Calculated properties

1. α-cristobalite SiO2(101) with 4.9 single silanols per nm², etch step (*O)3SiF + HF(g) → (*O)2SiF2 + *OH (HF breaking the Si-O back bond; biaxially strained by +2%), 1.70 nm² cell: transition-state theory on r2SCAN+rVV10 (remark: this method missed its lab check on barriers; a higher saddle may lie on the way) log10 of the rate of crossing the barrier in s⁻¹ (from the gas at 1 Torr, per free site, 250 °C) -4.9, log10 of the rate of crossing the barrier in s⁻¹ (from the gas at 1 Torr, per free site, 600 °C) -1.9, log10 of the rate constant of crossing the barrier in s⁻¹ (from the adsorbed state, 25 °C) -12.1, log10 of the rate constant of crossing the barrier in s⁻¹ (from the adsorbed state, 250 °C) -1.5, log10 of the rate constant of crossing the barrier in s⁻¹ (from the adsorbed state, 600 °C) 4.1